Simulation summary

## ZrO2:N,H in the polar Pca21 orthorhombic phase, 1.56% N and 1.56% H anion-site substitution, homogeneous switching, Pca2_1 → Pbcm → Pca2_1 with O crossing the cation planes, stress-free Zr32O62NH cell
r²SCAN+rVV10 results
remark: this method missed its lab check; real films switch at far lower fields
intrinsic coercive field from the maximum slope of the switching path, forward: 13.9 MV/cm
theoretical intrinsic coercivity from the steepest slope of the polarization-reversal path, backward: 13.7 MV/cm

## wurtzite AlN with Zn on 16.7% of the cation sites and Hf on 16.7% of the cation sites, (0001) film at -2% biaxial strain, one quasi-random Al32Zn8Hf8N48 cell, uniform polarization reversal through the layered hexagonal structure
PBEsol results
remark: the same calculation in r2SCAN+rVV10 missed its lab check; real films switch at far lower fields
intrinsic coercive field from the maximum slope of the switching path, forward: 34.1 MV/cm
theoretical intrinsic coercivity from the steepest slope of the polarization-reversal path, backward: 34.3 MV/cm

## polar orthorhombic (Pca21) HfO2 with Lu on 6.25% of the cation sites and compensating vacancies on 1.56% of the O sites, (111) thin film, in-plane biaxial strain +2%, one Hf30Lu2O63 quasirandom supercell, homogeneous ferroelectric switching with the path passing through the tetragonal polymorph
LDA results
remark: the same calculation in r2SCAN+rVV10 missed its lab check; real films switch at far lower fields
intrinsic coercive field from the maximum slope of the switching path, forward: 10.4 MV/cm
theoretical intrinsic coercivity from the steepest slope of the polarization-reversal path, backward: 12.1 MV/cm

## polar orthorhombic (Pca21) ZrO2 with La on 3.12% of the cation sites and V on 3.12% of the cation sites, stress-free, one quasi-random Zr30LaVO64 cell, uniform polarization reversal through the tetragonal structure
PBEsol results
remark: the same calculation in r2SCAN+rVV10 missed its lab check; real films switch at far lower fields
intrinsic coercive field from the maximum slope of the switching path, forward: 7.5 MV/cm
theoretical intrinsic coercivity from the steepest slope of the polarization-reversal path, backward: 7.7 MV/cm

## polar o-phase (Pca21) ZrO2 containing uncompensated O vacancies at a site concentration of 3.12%, (001) orientation, -2% equibiaxial strain, Zr32O62 simulation cell, homogeneous switching through the tetragonal (T) phase
LDA results
remark: the same calculation in r2SCAN+rVV10 missed its lab check; real films switch at far lower fields
intrinsic coercive field from the maximum slope of the switching path, forward: 11.0 MV/cm
theoretical intrinsic coercivity from the steepest slope of the polarization-reversal path, backward: 11.6 MV/cm

## polar orthorhombic (Pca21) ZrO2 with Y on 6.25% of the cation sites and Mo on 3.12% of the cation sites, stress-free, one quasi-random Zr29Y2MoO64 cell, uniform polarization reversal with oxygen crossing the cation planes, through Pbcm
LDA results
remark: the same calculation in r2SCAN+rVV10 missed its lab check; real films switch at far lower fields
intrinsic coercive field from the maximum slope of the switching path, forward: 14.6 MV/cm
theoretical intrinsic coercivity from the steepest slope of the polarization-reversal path, backward: 14.6 MV/cm

## wurtzite GaN with Li on 12.5% of the cation sites and Zr on 25% of the cation sites, stress-free, one quasi-random Ga30Zr12Li6N48 cell, uniform polarization reversal through the layered hexagonal structure
r2SCAN results
remark: the same calculation in r2SCAN+rVV10 missed its lab check; real films switch at far lower fields
intrinsic coercive field from the maximum slope of the switching path, forward: 14.1 MV/cm
theoretical intrinsic coercivity from the steepest slope of the polarization-reversal path, backward: 15.8 MV/cm

## cation-substituted wurtzite AlN with 12.5 Mg and 12.5 Hf atoms per 100 cation sites and the dopants filling neighboring c-plane layers one at a time, no applied stress, Al36Mg6Hf6N48 supercell, polarization reversed uniformly by way of the layered hexagonal phase
LDA results
remark: the same calculation in r2SCAN+rVV10 missed its lab check; real films switch at far lower fields
intrinsic coercive field from the maximum slope of the switching path, forward: 22.3 MV/cm
theoretical intrinsic coercivity from the steepest slope of the polarization-reversal path, backward: 22.3 MV/cm